First-principles data

compound, symmetry, functional, average QTAIM atomic volume of Rb [Å3], average QTAIM atomic volume of Cl [Å3], average QTAIM atomic volume of O [Å3]
ClO2Rb, Cmcm, r²SCAN, 26.3, 20.8, 16.5